Simulation summary

Formula; Space group; Theory; Reflectance (450 nm) [%]; Reflectance (550 nm) [%]; Reflectance (633 nm) [%]; Reflectance (650 nm) [%]
Nb₃Ru₅; Cmmm, #65; r²SCAN; 63; 62; 59; 59
Y₂ZrSb₃; I4/mmm, #139; r2SCAN+rVV10; 43; 41; 39; 39
IrAgZn₂; P4/mmm, #123; r²SCAN; 46; 52; 54; 55
CaMgAu₂; R-3m, #166; r²SCAN; 65; 70; 65; 66
Sc₂PtSi; Amm2, #38; r²SCAN; 40; 55; 55; 56
Sc₃Co₂In; P4/mmm, #123; r²SCAN; 48; 48; 46; 45
Mg2Ag3Al; Cmcm; r²SCAN; 72; 67; 61; 59
MnPt₆Sn; P4/mmm, #123; r²SCAN; 63; 60; 62; 62
Sr₄N₂Br; R-3m, #166; r2SCAN+rVV10; 24; 20; 17; 17
Au3Sb; Pnma; r²SCAN; 66; 70; 73; 73
ZnIn5; C2/m; r²SCAN; 91; 91; 90; 90
BaLaAg₂Sb₂; P-3m1, #164; r2SCAN+rVV10; 40; 48; 49; 48
Ba₂MgIn₃Al₄; P-4m2, #115; r²SCAN; 62; 59; 61; 60
Cu₅Al; C2/m, #12; r²SCAN; 41; 67; 89; 90
Ag₆InGa₁₂; R-3m, #166; r²SCAN; 80; 81; 81; 81
La₂ZnGa₃Al₄; P-4m2, #115; r²SCAN; 59; 59; 60; 61
InNbS2; P-6m2; r²SCAN; 41; 36; 38; 34
MgPt₂RhO₆; Cmmm, #65; r²SCAN; 37; 29; 29; 28
Y₃PtAu₂; P4/mmm, #123; r²SCAN; 30; 34; 56; 61
CuGa₃; P4/mmm, #123; r²SCAN; 88; 86; 87; 87
Sc₅GeTe₄; I4/m, #87; r²SCAN; 33; 34; 32; 32
Mg3CoAl3Si2; P-62m; r²SCAN; 63; 62; 60; 60
YSn₂Te₄; Cmcm, #63; r2SCAN+rVV10; 48; 48; 51; 51
Pd₃Zn₅; Cmmm, #65; r²SCAN; 45; 59; 68; 70
Sr₂Ir₄Sn₃Ge; P-4m2, #115; r²SCAN; 47; 54; 57; 59
Ba₅In₅Sn; P-6m2, #187; r²SCAN; 50; 52; 55; 55
Cu₆GaO₈; Fm-3m, #225; r²SCAN; 26; 21; 17; 19
Sc₄PdGa₃; P4/mmm, #123; r²SCAN; 52; 56; 56; 57
Hf2FeCo3; R-3m; r²SCAN; 58; 59; 61; 61
MgRhPdGe; F-43m; r²SCAN; 35; 36; 41; 42
Sc4RhGa12; Im-3m; r²SCAN; 53; 56; 56; 57
VMo₂Cr₃; Cmmm, #65; r²SCAN; 59; 60; 60; 60